{"formula": "SnTe₂ (011̄3)", "sg": "P3̄m1", "xc": "r2SCAN+rVV10", "work function Φ [eV]": 5.00}
{"formula": "In₂TiSe₅ (110)", "sg": "C2/m", "xc": "r2SCAN", "E_surf [J/m²]": 0.24}
{"formula": "RbIn₄As₄", "sg": "P3̄m1", "xc": "r2SCAN", "average volume per atom [A^3/atom]": 30.1}
{"formula": "Pd₆ThO₈", "sg": "Fm3̄m", "xc": "r2SCAN", "bulk modulus B [GPa]": 154}
{"formula": "BePo", "sg": "P6₃mc", "case": "temperature: 300, bands: hse06, carriers: holes, doping: 19", "xc": "perturbation theory (r2SCAN)", "high-frequency dielectric constant ε_∞ used in the AMSET calculation": 8.2}
{"formula": "Mo₂O₅F₂", "sg": "Cm", "xc": "HSE06", "calculated smallest direct band-gap energy E_g,dir [eV]": 2.86, "calculated band-gap energy (incl. SOC) [eV]": 1.58}
{"formula": "NdTa₂O₆", "sg": "Pmma", "xc": "r2SCAN", "crystallographic density D_x [g cm⁻³]": 8.16, "energy relative to competing phases [meV per atom]": 63, "D(E_F) [per eV per atom]": 0.31}
{"formula": "ZrWRe₂N₆", "sg": "C222₁", "case": "no spin", "xc": "r2SCAN", "crystallographic density D_x [g cm⁻³]": 10.63, "cohesive energy [eV/atom]": 6.47}